Calculated properties

GGA-PBE gives the C16 NiZr₂(101) surface [I4/mcm] (d_slab = 10.2 Å) a specific surface energy of 1.74 J/m².

EAM (force field) gives the AlPt₃(101) surface [I4/mcm] (d_slab = 6.7 Å) (remark: doubtful) a specific surface energy of 1.86 J/m².